Computed values

Formula	System	Method	Remark	Host-core-aligned shift of the valence band maximum (VBM) with doping [eV]	VBM spectral weight [%]	Sn contribution to the valence band maximum [%]	CBM energy of the doped crystal relative to the pristine CBM, after alignment at the host cores [eV]	Bloch spectral weight of the CB edge [%]	Projection of the CBM state onto Sn [%]
tin-doped InAs (F-43m) with a dopant concentration of 5.6×10²⁰ atoms/cm³ (3.12% of the indium replaced)	periodic dopant array, charge state q = 0, cell fixed to the undoped r2SCAN+rVV10 lattice, no SOC	TASK on r²SCAN geometries	not checked against measurements	-0.039	100	0.5	-0.120	96	3.6